Calculated properties

Crystal & Space group & System & Functional & Remark & Result \\
\hline
RuO₂ (110), bare & - & reaction aniline → C6H6N* + H* (by C-H scission), supercell area of 1.18 nm² & r2SCAN+rVV10 & not checked against measurements; r2SCAN+rVV10's magnetism here may be an artefact & final-state energy with products adsorbed, relative to reactants at infinite separation -2.49 eV \\
gaseous MoCp(CO)2(NO) & - & name: dicarbonyl(cyclopentadienyl)(nitrosyl)molybdenum & ωB97X-D3(BJ) & - & ZPE 3.015 eV \\
homogeneous gas reaction in which RuF₅ and SiH₂Cl₂ swap ligands to yield RuHF₄ and SiHCl₂F & - & - & transition-state theory with Eckart tunneling on ωB97M-V//ωB97X-D3(BJ) & not checked against measurements; overstated, as the saddle lies below the reactants & log10 of the high-pressure-limit rate constant (cm³ molecule⁻¹ s⁻¹) at 100 °C -9.6; log10 of the high-pressure-limit rate constant (cm³ molecule⁻¹ s⁻¹) at 200 °C -10.1; log10 of the high-pressure-limit rate constant (cm³ molecule⁻¹ s⁻¹) at 300 °C -10.8; log10 of the high-pressure-limit rate constant (cm³ molecule⁻¹ s⁻¹) at 400 °C -11.4 \\
atomic O adsorbed on Si-terminated hexagonal MoSi2(10-11) & - & - & rev-vdW-DF2 & this method missed its lab check & ΔEf [H₂O(g)/H₂(g) reference] -1.01 eV \\
diamond cubic Si & Fd-3m & As on Si's site next to Zn on Si's site, charge 0, spin 1/2, about Cs symmetry, nucleus: Si with 1 Zn at 2.34 Å and 3 Si at 2.34 Å, 3.96 Å from the atom with the most spin & HSE06 & - & spin-up minus spin-down electron count in the atom's Voronoi cell 0.005 electrons; site-projected net spin of s character (PAW sphere) -0.001 electrons; p-orbital spin population in the atom's PAW sphere 0.001 electrons; atomic d spin population ρd (PAW sphere) 0.002 electrons \\
gas-phase ion-pair formation e⁻ + n-C5H12 → CH3CH2CHCH2CH3⁺ + H⁻ + e⁻ & - & parent molecule: pentane & ωB97M-V//ωB97X-D3(BJ) & not checked against measurements & reaction threshold energy from thermochemistry at 0 K 10.40 eV \\
InGaZnO₄ (IGZO) & P2/m & Hf-for-In substitution neighboring a Ga vacancy (Hf_In–V_Ga), Ga and Zn ordered in rows, charge -1, spin 1/2, on the In site with 6 O at a mean 2.19 Å, about C1 symmetry, nucleus: O with 2 Ga at 1.89 to 1.91 Å and 1 Zn at 2.00 Å, 2.59 Å from the atom with the most spin & r2SCAN on HSE06 geometries & - & ¹⁷O NQCC 4.71 MHz; spin-up minus spin-down electron count in the atom's Voronoi cell 0.045 electrons \\
Te-doped monoclinic Hf₀.₅Zr₀.₅O₂ (P21/c) with 3.12% of cation sites substituted & - & fully relaxed, single Zr₁₆Hf₁₅TeO₆₄ SQS & r2SCAN+rVV10 & - & ECN(O) 3.4; average bond length of O 2.135 Å \\
etch reaction of GeH₂(GeH₃)-GeH₃ with NH₄⁺/HF₂⁻ (germanium cluster model, Ge-Ge bond breaking, aqueous) & - & extra explicit H2O: 3, etchant: 1 M and preassociated, path: direct, adduct-free, not the lowest found & r2SCAN-D4/SMD//B3LYP-D4 & this method missed its lab check; rough, as a constrained structure stands in for a saddle; ωB97M-V's barriers for Ge and SiGe are far above those from measured etch rates & activation free energy at 25 °C (largest rise from the reactants or any earlier minimum) 162.1 kJ/mol \\
Cl_Si defect 0.6 Å beneath the Co/Si-terminated (100) surface of CoSi & - & relaxed Cl position: off-site & rev-vdW-DF2 & - & height h of Cl above the top atoms of the bare surface 1.16 Å; off-site relaxation distance of chlorine 2.02 Å; shortest d(Cl–Co) 2.22 Å; Bader net atomic charge Q(Cl) -0.52 e; greatest distance moved by a host atom 0.12 Å \\
gas-phase dissociation CH2=CHCN → C2H3 + CN & - & parent molecule: acrylonitrile & B2GP-PLYP-D3(BJ)//ωB97X-D3(BJ) & not checked against measurements & bond dissociation energy (BDE) at 0 K 5.83 eV \\
amorphous In-Ga-Zn oxide (In:Ga:Zn = 1:2:1) & - & O atom (neighbours Ga at 1.94 Å (which has 5 O), Ga at 1.97 Å (3 O), Zn at 1.99 Å (4 O), Zn at 2.15 Å (5 O); 2.97 Å from the defect) at an O vacancy (charge +1; the missing O was bonded to 1 In and 2 Ga; nearest metals Ga at 1.7 Å, In at 2.0 Å, Ga at 2.4 Å, Zn at 2.7 Å and Ga at 3.6 Å) & r2SCAN & not checked against measurements; a learned potential made the glass; this form is never the stable one in HSE06 & Fermi contact coupling A_iso of ¹⁷O -34.1 MHz; smallest-magnitude principal value of the ¹⁷O hyperfine tensor -24.2 MHz; ¹⁷O hyperfine coupling Ayy (intermediate-magnitude principal value) -24.4 MHz; principal ¹⁷O HFCC (largest in magnitude) -53.7 MHz \\